Simulation summary

trigonal Hf2ZrSe5Te (P3m1), Sb at the Te position, 1 in 4 by PBE+D3(BJ) => ΔE_sub 1.27 eV
trigonal Sn2Ge5Si (P3m1), B at the Si position, 1 in 4 by PET-OMat-S (machine-learned potential) => ΔE_sub 0.80 eV
rhombohedral strontium calcium oxide SrCaO2 (R-3m), As at the O position, 1 in 14 by SevenNet-l3i5 (machine-learned potential) => ΔE_sub 6.26 eV
orthorhombic Sn2SSe (Pmn21), Br at the S position, 1 in 8 by DFT (LDA) (remark: doubtful: it includes the strain energy of another functional's geometry) => ΔE_sub -0.01 eV
rhombohedral Al4C3, As at the C position (5-fold site), under +1.5% of biaxial strain in the (0001) plane, 1 in 12 by SevenNet-0 (machine-learned potential) => ΔE_sub 0.79 eV
gamma-InSe (R3m), S at the Se position (site 1 of 2), 1 in 14 by PBE+D3(BJ) => ΔE_sub -0.20 eV
indium nitride InN, Ga at the In position, 1 in 18 by DFT (PBEsol) => ΔE_sub -0.90 eV
β-AuSe, P at the Se position, 1 in 18 by PBE+D3 (remark: doubtful: it includes the strain energy of another functional's geometry) => ΔE_sub 0.52 eV